Simulation summary

1T-ZrTe2 (P-3m1), at 600 K; r2SCAN+rVV10 (remark: metallic, and in good metals electrons carry most of the heat; by PBEsol + spin-orbit coupling, their part is 13 W/(m K) at 300 K; the lattice part leaves out scattering by electrons, so may be too high); κ_L along a: 4.3 W m-1 K-1; κ_ph ∥ b: 4.3 W m-1 K-1; κ_L,c: 0.78 W m-1 K-1
Sr2MgBiP (Cmc21, no. 36); r2SCAN (remark: signs depend on the cell's orientation); SHG coefficient d32: -16.9 pm/V; SHG coefficient d31: 13.5 pm/V; SHG coefficient d33: 0.11 pm/V